Calculated properties

1. amorphous SiO₂ with 4.1×10¹⁴ OH/cm², reaction [C2H3O2]* + Ru(PhEt)(Et-chd) → [C2H3O2]Ru(PhEt)* + Et-chd (Ru(PhEt)(Et-chd) = (1-ethyl-1,4-cyclohexadiene)(ethylbenzene)ruthenium) at a full inhibitor layer of acetic acid (bound by AcOH + OH* → C2H3O2* + H2O; 3.4 per nm²), A = 1.45 nm² per cell: optB88-vdW//r2SCAN+rVV10 (remark: not checked against measurements; from a constrained structure, not a true saddle; one patch of a glass that a learned potential made; the products lie above the transition state; the slab has a lower form) transition-state energy (relative to the separated reactants) 1.06 eV
2. amorphous Si3N4 with 4.3 NH2 and 4.3 NH per nm², reaction RuCpEt(CO)2 → RuC9H10O2* (in which the surface's Si-N bond parts; RuCpEt(CO)2 = dicarbonyl(cyclopentadienyl)(ethyl)ruthenium) at a full inhibitor layer of acetic acid (bound by AcOH + NH2* → C2H3O2* + NH3; 4.3 per nm²), 1.16 nm² cell: ωB97M-V//r2SCAN+rVV10 (remark: not checked against measurements; its edge-sharing tetrahedra may be unusually reactive; one patch of a glass that a learned potential made; the slab has a lower form) transition-state energy (relative to the separated reactants) 0.89 eV, activation barrier (from the adsorbed state) 1.83 eV, shift of the transition-state energy by the inhibitor (inhibited less uninhibited surface, each at its best site) 0.45 eV, reaction energy (from the separated reactants to the adsorbed products) -0.42 eV
3. clean Ru(0001), reaction MoCl5 → MoCl4* + Cl* at a full inhibitor layer of butylphosphonic acid (bound by BuPO3H2 → PC4H10O3* + ½ H2; 5.7 per nm²), A = 1.57 nm² per cell: optB88-vdW//r2SCAN+rVV10 (remark: not checked against measurements; from a constrained structure, not a true saddle; the inhibitors move aside, over an unknown barrier; the reference layer relaxed to a lower form) transition-state energy (relative to the separated reactants) 4.27 eV, shift of the transition-state energy by the inhibitor (inhibited less uninhibited surface, each at its best site) 9.23 eV
4. amorphous Al₂O₃ with 7.2×10¹⁴ OH/cm², reaction [C5H7O2]* + Mo(NtBu)2(NMe2)2 → NMe2* + [C5H7O2]Mo(NtBu)2(NMe2) (Mo(NtBu)2(NMe2)2 = bis(tert-butylimido)bis(dimethylamido)molybdenum) at a full inhibitor layer of acetylacetone (enol) (bound by Hacac + OH* → C5H7O2* + H2O; 3.6 per nm²), A = 1.11 nm² per cell: optB88-vdW//r2SCAN+rVV10 (remark: not checked against measurements; a lower path may exist; from a constrained structure, not a true saddle; one patch of a glass that a learned potential made; the slab has a lower form) transition-state energy (relative to the separated reactants) 5.11 eV
5. amorphous HfO₂ with 6.7×10¹⁴ OH/cm², reaction Hf(NMe2)4 → HfC8H24N4(H)* (in which the surface's O-H bond parts, with what it took from the surface in brackets; Hf(NMe2)4 = tetrakis(dimethylamido)hafnium) at a full inhibitor layer of butylphosphonic acid (bound by BuPO3H2 + OH* → PC4H10O3* + H2O; 3.3 per nm²), A = 1.19 nm² per cell: r2SCAN+rVV10 (remark: not checked against measurements; an unconfirmed saddle; one patch of a glass that a learned potential made) transition-state energy (relative to the separated reactants) 0.42 eV, activation barrier (from the adsorbed state) 1.20 eV, shift of the transition-state energy by the inhibitor (inhibited less uninhibited surface, each at its best site) 2.87 eV
6. bare W(110), reaction Hf(OtBu)4 → C16H35HfO4* + H* (by C-H scission; Hf(OtBu)4 = tetrakis(tert-butoxo)hafnium) at a full inhibitor layer of acetic acid (bound by AcOH → C2H3O2* + ½ H2; 7.4 per nm²), 1.48 nm² cell: optB88-vdW//r2SCAN+rVV10 (remark: not checked against measurements; from a constrained structure, not a true saddle; the inhibitors move aside, over an unknown barrier) transition-state energy (relative to the separated reactants) 4.63 eV, activation barrier (from the adsorbed state) 5.65 eV, shift of the transition-state energy by the inhibitor (inhibited less uninhibited surface, each at its best site) 6.98 eV